Calculated properties

[DFT (r2SCAN)] RuTlOCl4 (C2/m), sheet, 2 layers: N(E) within ~0.2 eV of E_F = 0.391 states/eV per atom
[HSE12] LiTiSi2O6 pyroxene: magnetic moment per atom = 0.10 Bohr magnetons per atom
[hybrid DFT (HSE06)] eta-Ta2N3: N(E) within ~0.4 eV of E_F = 0.193 states/eV per atom
[DFT-PBEsol] Ni2AuCuSn4 (P-3m1), (10-10) surface, 7.0 Å film: theoretical band-gap energy = 0.00 eV
[PET-OMat-S (machine-learned potential)] Ti2CuAl3 (P63/mmc) (remark: without LO-TO splitting): highest Γ-point phonon frequency = 509 cm^-1
[rVV10] PbSnSSe (Pm), ultrathin sheet, layer count 2 (remark: doubtful): IP = 5.07 eV
[MACE-MPA-0 (machine-learned potential)] Ca3MgIn4 (P4/mmm): formation energy from the elements = -0.38 eV per atom
[HISS] AuZn5 (P-62m), Al_Zn (next to 3 Au and 9 Zn), 6.67% Al-doped: N(E) within ~0.4 eV of E_F = 0.175 states/eV per atom
[WC] ordered Sc0.5Ga0.5N (P3m1): theoretical widest DOS gap near the Fermi level E_F = 2.103 eV, theoretical E_LUMO − E_HOMO = 2.103 eV
[HSE06+D3(BJ)] Li2H6PtO6 (P-3), Pb_Li, 1 in every 6 substituted: theoretical widest DOS gap near the Fermi level E_F = 2.288 eV, theoretical E_LUMO − E_HOMO = 0.000 eV, net μ_spin per cell = 1 Bohr magnetons, largest atomic spin magnetic moment = 0.207 Bohr magnetons
[HSE06+BSE] ordered Mo0.5W0.5O3 (P1): exciton binding energy (lowest direct state) = 0.466 eV
[DFT (LDA)] PdZn3 (Pm-3m), (111) face, 8.8 Å thin film: theoretical band-gap energy = 0.00 eV
[DFT-PBEsol] Ba5Bi3 (P63/mcm), Te substituting for Bi, 1 in 12: N(E) within ~0.4 eV of E_F = 0.604 states/eV per atom
[hybrid DFT (HSE06)] Hf2NiAsP (P63/mmc), (10-10) surface, 6.5 Å film: theoretical band-gap energy = 0.00 eV
[MACE-MPA-0 (machine-learned potential)] CaCu3AuAl8 (C2/m): formation energy from the elements = -0.28 eV per atom
[hybrid DFT (HSE06)] MgPb3S4 (C2/m), As_S (site 4 of 5), 1 in every 24 substituted: theoretical widest DOS gap near the Fermi level E_F = 0.359 eV, theoretical E_LUMO − E_HOMO = 0.000 eV
[DFT (LDA)] V6IrNi (Pm-3), Co_Ir, 1 in every 4 substituted: N(E) within ~0.4 eV of E_F = 1.102 states/eV per atom
[DFT-PBEsol] Mg3Cd2Zn2O7 (Cm), Ni_Zn (site 1 of 2), 1 in every 6 substituted (remark: doubtful: the moment doesn't fit the electron count, so bands are partly filled on this k-mesh): net μ_spin per cell = 2.111 Bohr magnetons, largest atomic spin magnetic moment = 1.551 Bohr magnetons
[TM] ordered Ba2.5Sr2.5Mg (C2/m): N(E) within ~0.4 eV of E_F = 1.465 states/eV per atom
[hybrid DFT (HSE06)] CoNi2Cu (P4/mmm), (110) face, 3.5 Å thin film (remark: doubtful: the run may have ended in a false, metastable or unconverged electronic or spin state): work function Φ = 4.32 eV
[hybrid DFT (HSE06)] Y3Pd3Ag2 (P63/mcm): theoretical band-gap energy = 0.00 eV
[HISS] Ta2WCN2 (P3m1), neutral Ta_W, supercell size: 24 atoms: N(E) within ~0.4 eV of E_F = 0.154 states/eV per atom
[DFT (r2SCAN)] Ti4InAg5Al6 (Fmmm): formation energy from the elements = -0.21 eV per atom
[MS-B86bl] Mg2AuSn (P4/mmm), (110) face, 13.8 Å thin film (remark: doubtful: it includes the strain energy of another functional's geometry): surface energy per unit area = 0.73 J/m2